CaGe2Br6 (C2/m) | r²SCAN+rVV10 | hole density of states mass: 4.1 m_e | effective density of valence states at 300 K: 2.1e+20 per cm³ | distance to the next valence band: 0.01 eV